Simulation summary

Q: What does r2SCAN+U give for monoclinic CoMnSc₂O₆ (space group P2₁/c, no. 14)?
A: The vibrational free energy at 50 K is 69 meV/atom, the vibrational free energy at 100 K is 69 meV/atom, the vibrational free energy at 200 K is 62 meV/atom, the vibrational free energy at 298 K is 48 meV/atom, the vibrational free energy at 600 K is -30 meV/atom and the vibrational free energy at 1000 K is -188 meV/atom.

Task: estimate the DFT-r2SCAN result for elpasolite Rb2NaAlF6 (space group Fm-3m).
Answer: vibrational free energy at 50 K 48 meV/atom, vibrational free energy at 100 K 45 meV/atom, vibrational free energy at 200 K 32 meV/atom, vibrational free energy at 298 K 9 meV/atom, vibrational free energy at 600 K -101 meV/atom and vibrational free energy at 1000 K -304 meV/atom

Task: estimate the r2SCAN+rVV10 result for tetragonal barium triselenide (space group P4̄2₁m, no. 113).
Answer: vibrational free energy at 50 K 21 meV/atom, vibrational free energy at 100 K 14 meV/atom, vibrational free energy at 200 K -14 meV/atom, vibrational free energy at 298 K -53 meV/atom, vibrational free energy at 600 K -218 meV/atom and vibrational free energy at 1000 K -495 meV/atom

Q: What does DFT-r2SCAN give for orthorhombic SmBS₃ (space group Pna2₁, no. 33)?
A: The vibrational free energy at 50 K is 55 meV/atom, the vibrational free energy at 100 K is 52 meV/atom, the vibrational free energy at 200 K is 37 meV/atom, the vibrational free energy at 298 K is 14 meV/atom, the vibrational free energy at 600 K is -95 meV/atom and the vibrational free energy at 1000 K is -296 meV/atom.

Q: What does DFT-r2SCAN give for Bi2Ge3O9 (space group P63/m)?
A: The vibrational free energy at 50 K is 67 meV/atom, the vibrational free energy at 100 K is 65 meV/atom, the vibrational free energy at 200 K is 52 meV/atom, the vibrational free energy at 298 K is 32 meV/atom, the vibrational free energy at 600 K is -65 meV/atom and the vibrational free energy at 1000 K is -248 meV/atom.

Q: What does r2SCAN+rVV10 give for orthorhombic potassium tetrathiophosphate (space group Pnma, no. 62)?
A: The vibrational free energy at 50 K is 37 meV/atom, the vibrational free energy at 100 K is 33 meV/atom, the vibrational free energy at 200 K is 13 meV/atom, the vibrational free energy at 298 K is -17 meV/atom, the vibrational free energy at 600 K is -150 meV/atom and the vibrational free energy at 1000 K is -385 meV/atom.

Q: What does r2SCAN+rVV10 give for trigonal strontium astatide (space group P3̄m1, no. 164)?
A: The vibrational free energy at 50 K is 9 meV/atom, the vibrational free energy at 100 K is -4 meV/atom, the vibrational free energy at 200 K is -45 meV/atom, the vibrational free energy at 298 K is -99 meV/atom, the vibrational free energy at 600 K is -309 meV/atom and the vibrational free energy at 1000 K is -647 meV/atom.

Task: estimate the r2SCAN+U+rVV10 result for monoclinic MgV₈O₂₀ (space group Pm, no. 6).
Answer: vibrational free energy at 50 K 77 meV/atom, vibrational free energy at 100 K 76 meV/atom, vibrational free energy at 200 K 67 meV/atom, vibrational free energy at 298 K 52 meV/atom, vibrational free energy at 600 K -28 meV/atom and vibrational free energy at 1000 K -189 meV/atom

Q: What does r2SCAN+U give for rhombohedral BiNi₂InO₆ (space group R3, no. 146)?
A: The vibrational free energy at 50 K is 62 meV/atom, the vibrational free energy at 100 K is 61 meV/atom, the vibrational free energy at 200 K is 52 meV/atom, the vibrational free energy at 298 K is 35 meV/atom, the vibrational free energy at 600 K is -52 meV/atom and the vibrational free energy at 1000 K is -224 meV/atom.

Task: estimate the DFT-r2SCAN result for L10 FePd (space group P4/mmm).
Answer: vibrational free energy at 50 K 30 meV/atom, vibrational free energy at 100 K 27 meV/atom, vibrational free energy at 200 K 8 meV/atom, vibrational free energy at 298 K -21 meV/atom, vibrational free energy at 600 K -154 meV/atom and vibrational free energy at 1000 K -390 meV/atom

Q: What does r2SCAN+rVV10 give for tetragonal RbInTe₂ (space group I4/mcm, no. 140)?
A: The vibrational free energy at 50 K is 15 meV/atom, the vibrational free energy at 100 K is 6 meV/atom, the vibrational free energy at 200 K is -26 meV/atom, the vibrational free energy at 298 K is -71 meV/atom, the vibrational free energy at 600 K is -253 meV/atom and the vibrational free energy at 1000 K is -553 meV/atom.

Task: estimate the r2SCAN+U result for tetragonal LaNiO₂ (space group P4/mmm, no. 123).
Answer: vibrational free energy at 50 K 46 meV/atom, vibrational free energy at 100 K 44 meV/atom, vibrational free energy at 200 K 30 meV/atom, vibrational free energy at 298 K 7 meV/atom, vibrational free energy at 600 K -103 meV/atom and vibrational free energy at 1000 K -307 meV/atom

Task: estimate the r2SCAN+U result for triclinic nickel arsenate (space group P1̄, no. 2).
Answer: vibrational free energy at 50 K 73 meV/atom, vibrational free energy at 100 K 72 meV/atom, vibrational free energy at 200 K 64 meV/atom, vibrational free energy at 298 K 49 meV/atom, vibrational free energy at 600 K -33 meV/atom and vibrational free energy at 1000 K -195 meV/atom

Q: What does r2SCAN+rVV10 give for laitakarite (Bi₄Se₃) (space group R3̄m, no. 166)?
A: The vibrational free energy at 50 K is 15 meV/atom, the vibrational free energy at 100 K is 6 meV/atom, the vibrational free energy at 200 K is -27 meV/atom, the vibrational free energy at 298 K is -72 meV/atom, the vibrational free energy at 600 K is -255 meV/atom and the vibrational free energy at 1000 K is -558 meV/atom.

Task: estimate the r2SCAN+U result for triclinic ZnFe(CO₃)₂ (space group P1̄, no. 2).
Answer: vibrational free energy at 50 K 104 meV/atom, vibrational free energy at 100 K 103 meV/atom, vibrational free energy at 200 K 96 meV/atom, vibrational free energy at 298 K 82 meV/atom, vibrational free energy at 600 K 11 meV/atom and vibrational free energy at 1000 K -132 meV/atom

Q: What does r2SCAN+U give for Bi3FeO7 (space group P21)?
A: The vibrational free energy at 50 K is 53 meV/atom, the vibrational free energy at 100 K is 50 meV/atom, the vibrational free energy at 200 K is 37 meV/atom, the vibrational free energy at 298 K is 15 meV/atom, the vibrational free energy at 600 K is -90 meV/atom and the vibrational free energy at 1000 K is -286 meV/atom.

Task: estimate the DFT-r2SCAN result for Ta2Pt3S8 (space group Pbam).
Answer: vibrational free energy at 50 K 44 meV/atom, vibrational free energy at 100 K 41 meV/atom, vibrational free energy at 200 K 26 meV/atom, vibrational free energy at 298 K 2 meV/atom, vibrational free energy at 600 K -111 meV/atom and vibrational free energy at 1000 K -321 meV/atom

Task: estimate the DFT-r2SCAN result for MgCu2-type ZrZn₂.
Answer: vibrational free energy at 50 K 28 meV/atom, vibrational free energy at 100 K 24 meV/atom, vibrational free energy at 200 K 5 meV/atom, vibrational free energy at 298 K -26 meV/atom, vibrational free energy at 600 K -163 meV/atom and vibrational free energy at 1000 K -404 meV/atom

Q: What does DFT-r2SCAN give for hexagonal La₃CrWO₆S₃ (space group P6₃/m, no. 176)?
A: The vibrational free energy at 50 K is 55 meV/atom, the vibrational free energy at 100 K is 52 meV/atom, the vibrational free energy at 200 K is 41 meV/atom, the vibrational free energy at 298 K is 20 meV/atom, the vibrational free energy at 600 K is -80 meV/atom and the vibrational free energy at 1000 K is -270 meV/atom.

Q: What does DFT-r2SCAN give for double perovskite Sr₂TmRuO₆?
A: The vibrational free energy at 50 K is 57 meV/atom, the vibrational free energy at 100 K is 55 meV/atom, the vibrational free energy at 200 K is 43 meV/atom, the vibrational free energy at 298 K is 23 meV/atom, the vibrational free energy at 600 K is -76 meV/atom and the vibrational free energy at 1000 K is -264 meV/atom.

Q: What does DFT-r2SCAN give for trigonal ZnSnTeO₆ (space group P321, no. 150)?
A: The vibrational free energy at 50 K is 72 meV/atom, the vibrational free energy at 100 K is 70 meV/atom, the vibrational free energy at 200 K is 62 meV/atom, the vibrational free energy at 298 K is 47 meV/atom, the vibrational free energy at 600 K is -34 meV/atom and the vibrational free energy at 1000 K is -196 meV/atom.

Task: estimate the r2SCAN+rVV10 result for hexagonal barium iodide (space group P6̄2m, no. 189).
Answer: vibrational free energy at 50 K 10 meV/atom, vibrational free energy at 100 K -1 meV/atom, vibrational free energy at 200 K -39 meV/atom, vibrational free energy at 298 K -90 meV/atom, vibrational free energy at 600 K -290 meV/atom and vibrational free energy at 1000 K -616 meV/atom

Q: What does DFT-r2SCAN give for cubic Ca₆PtO₈ (space group Fm3̄m, no. 225)?
A: The vibrational free energy at 50 K is 59 meV/atom, the vibrational free energy at 100 K is 58 meV/atom, the vibrational free energy at 200 K is 50 meV/atom, the vibrational free energy at 298 K is 34 meV/atom, the vibrational free energy at 600 K is -54 meV/atom and the vibrational free energy at 1000 K is -226 meV/atom.

Task: estimate the DFT-r2SCAN result for monoclinic La₂Cu(SeO₃)₄ (space group P2₁/c, no. 14).
Answer: vibrational free energy at 50 K 64 meV/atom, vibrational free energy at 100 K 61 meV/atom, vibrational free energy at 200 K 48 meV/atom, vibrational free energy at 298 K 28 meV/atom, vibrational free energy at 600 K -72 meV/atom and vibrational free energy at 1000 K -258 meV/atom

Task: estimate the DFT-r2SCAN result for orthorhombic barium yttrium oxide (space group Pnma, no. 62).
Answer: vibrational free energy at 50 K 51 meV/atom, vibrational free energy at 100 K 49 meV/atom, vibrational free energy at 200 K 37 meV/atom, vibrational free energy at 298 K 17 meV/atom, vibrational free energy at 600 K -84 meV/atom and vibrational free energy at 1000 K -276 meV/atom

Task: estimate the DFT-r2SCAN result for dehydrated dioptase (copper metasilicate).
Answer: vibrational free energy at 50 K 88 meV/atom, vibrational free energy at 100 K 87 meV/atom, vibrational free energy at 200 K 80 meV/atom, vibrational free energy at 298 K 66 meV/atom, vibrational free energy at 600 K -7 meV/atom and vibrational free energy at 1000 K -156 meV/atom

Task: estimate the DFT-r2SCAN result for orthorhombic K₂HgCl₄·H₂O (space group Pbam, no. 55).
Answer: vibrational free energy at 50 K 82 meV/atom, vibrational free energy at 100 K 77 meV/atom, vibrational free energy at 200 K 55 meV/atom, vibrational free energy at 298 K 23 meV/atom, vibrational free energy at 600 K -111 meV/atom and vibrational free energy at 1000 K -343 meV/atom

Q: What does DFT-r2SCAN give for tetragonal YAgCr₂O₈ (space group I4̄m2, no. 119)?
A: The vibrational free energy at 50 K is 70 meV/atom, the vibrational free energy at 100 K is 67 meV/atom, the vibrational free energy at 200 K is 55 meV/atom, the vibrational free energy at 298 K is 36 meV/atom, the vibrational free energy at 600 K is -60 meV/atom and the vibrational free energy at 1000 K is -241 meV/atom.

Q: What does DFT-r2SCAN give for rankinite (tricalcium disilicate)?
A: The vibrational free energy at 50 K is 80 meV/atom, the vibrational free energy at 100 K is 78 meV/atom, the vibrational free energy at 200 K is 71 meV/atom, the vibrational free energy at 298 K is 56 meV/atom, the vibrational free energy at 600 K is -23 meV/atom and the vibrational free energy at 1000 K is -180 meV/atom.

Task: estimate the DFT-r2SCAN result for ilmenite-type CuVO₃ (space group R3̄, no. 148).
Answer: vibrational free energy at 50 K 65 meV/atom, vibrational free energy at 100 K 64 meV/atom, vibrational free energy at 200 K 55 meV/atom, vibrational free energy at 298 K 38 meV/atom, vibrational free energy at 600 K -48 meV/atom and vibrational free energy at 1000 K -219 meV/atom

Q: What does r2SCAN+rVV10 give for triclinic C₁₀H₁₆N₂O₈ (space group P1̄, no. 2)?
A: The vibrational free energy at 50 K is 214 meV/atom, the vibrational free energy at 100 K is 213 meV/atom, the vibrational free energy at 200 K is 207 meV/atom, the vibrational free energy at 298 K is 198 meV/atom, the vibrational free energy at 600 K is 150 meV/atom and the vibrational free energy at 1000 K is 52 meV/atom.

Task: estimate the r2SCAN+rVV10 result for Cs2LiScI6 (space group P-3m1).
Answer: vibrational free energy at 50 K 14 meV/atom, vibrational free energy at 100 K 3 meV/atom, vibrational free energy at 200 K -34 meV/atom, vibrational free energy at 298 K -82 meV/atom, vibrational free energy at 600 K -275 meV/atom and vibrational free energy at 1000 K -591 meV/atom